Simulation summary

We ran GLLB-SC on Cd6S5Te [R3] and found that its computed band gap is 1.97 eV.
We ran HSE06 on Mg5Hg2S4Se3 [R3m] (+1.5% (11-20) biaxial strain) and found that its computed band gap is 1.12 eV.
When HgSrBaGe [P-43m] is calculated with PBEsol, the computed band gap is 0.00 eV.
When TiZrHf6N2 [I4/mmm] is calculated with r2SCAN+SOC, the computed band gap is 0.00 eV.
When Pb4SnS2Te3 [I4mm] (+0.8% (001) biaxial strain) is calculated with PBEsol (remark: doubtful: the gap is so narrow that the bands may be crossed or inverted), the computed band gap is 0.06 eV.
We ran r²SCAN on CdAg2Cl4 [C2/m] and found that its computed band gap is 2.28 eV.
When GaAlAg2Se4 [I-4] is calculated with MS2, the computed band gap is 1.16 eV.
When PtNa2C6N6 [P-31m] (+1.5% (0001) biaxial strain) is calculated with HSE06, the computed band gap is 7.27 eV.
When LiZrPtIn [P4/nmm] is calculated with PBEsol, the computed band gap is 0.00 eV.
We ran HSE06+D3 on C4H12I4N2 [P-1] and found that its computed band gap is 2.81 eV.
We ran r2SCANh on Ga2ZnMg3P2N8 [P1] and found that its computed band gap is 3.80 eV.
When CdZn2Se3 [Cmc21] is calculated with evGW0@r2SCAN, the computed band gap is 2.29 eV.
We ran PBEsol on AuW3 [Pm-3n] (-0.8% strain applied along the [111] axis) and found that its computed band gap is 0.00 eV.
When CoGaAl [P42/mmc] (+3% uniaxial strain along [001]) is calculated with M06-SX, the computed band gap is 0.00 eV.
When C10H4F2O2Te [Pnma] is calculated with vdW-DF3-opt2, the computed band gap is 2.70 eV.
We ran r²SCAN on Fe6CoPt2Ru [P4mm] and found that its computed band gap is 0.00 eV.
When LaMn2Sn2 [I4/mmm] is calculated with HSE06, the computed band gap is 0.00 eV.
We ran LDA on Pb6SSe4Te [P3m1] and found that its computed band gap is 0.43 eV.
We ran HSE06 on Hf4PtGa [I422] and found that its computed band gap is 0.00 eV.
When Ta2TiVC3 [Cm] is calculated with r²SCAN, the computed band gap is 0.00 eV.
When Pb3SeTe2 [P-3m1] is calculated with r2SCANh, the computed band gap is 1.17 eV.
When Li2TeI6 [R-3] is calculated with HSE12s, the computed band gap is 2.64 eV.
When SnInCuTeSe3 [P1] (under uniaxial strain of +2.4% in the [010] direction, other dimensions fixed) is calculated with HSE06, the computed band gap is 1.26 eV.
We ran SOGGA on SnHf2Se6 [C2/m] (fixed Hf2TiSe6 cell) (remark: doubtful: the gap is so narrow that the bands may be crossed or inverted) and found that its computed band gap is 0.12 eV.